Calculated properties

PBEsol gives La2Rh4FeSb3 (P-4m2) (on the lattice of La2Rh4FeAs3) a bulk modulus B of 238 GPa.

rev-vdW-DF2 predicts that triclinic AlS2 (P-1) has a cell volume per atom of 22 A^3/atom.